DFT (PBE) predicts that CoIr3C (P4/mmm, tetragonal) (remark: doubtful: the cell and its end members may not have kept one structure) has a ΔH_mix relative to Co4C (Pm-3m) and Ir4C (Pm-3m) of -60.57 meV atom⁻¹.